{"formula": "ZrTe5", "sg": "Cm", "case": "holes", "xc": "HSE06 with spin–orbit coupling", "highest power factor over relaxation time (300 K) [×10¹⁰ W/(m K² s)]": 9.6, "highest power factor over relaxation time (600 K) [×10¹⁰ W/(m K² s)]": 22, "highest power factor over relaxation time (900 K) [×10¹⁰ W/(m K² s)]": 33}
{"formula": "AlAsTe", "sg": "Pca21", "xc": "r2SCAN meta-GGA", "rms displacement at 298 K (Al, a) [Å]": 0.097, "rms displacement at 298 K (Al, b) [Å]": 0.101, "rms displacement at 298 K (Al, c) [Å]": 0.095, "rms displacement at 298 K (As, a) [Å]": 0.081, "rms displacement at 298 K (As, b) [Å]": 0.086, "rms displacement at 298 K (As, c) [Å]": 0.080}
{"formula": "In2CdSiAs4", "sg": "I-42m", "case": "conduction electrons", "xc": "r2SCAN with spin–orbit coupling", "remark": "The undoped crystal's own electrons and holes change the coefficient by 10 μV/K or more up to 10¹⁸ per cm³ at 900 K, and the second set's often at heavier doping and lower temperature too. Those values hang on the gap, and on giving electrons and holes the same relaxation time. r2SCAN usually makes a gap too narrow. HSE06 gives these bands a gap of 0.94 eV", "Seebeck coefficient at 600 K (doping 1e+18 per cm³) [μV/K]": -220, "Seebeck coefficient at 600 K (doping 1e+19 per cm³) [μV/K]": -84}
{"formula": "perovskite ZnNaF3", "case": "conduction electrons", "xc": "HSE06 with spin–orbit coupling", "highest power factor over relaxation time (300 K) [×10¹⁰ W/(m K² s)]": 2.9, "highest power factor over relaxation time (600 K) [×10¹⁰ W/(m K² s)]": 8.3, "highest power factor over relaxation time (900 K) [×10¹⁰ W/(m K² s)]": 15}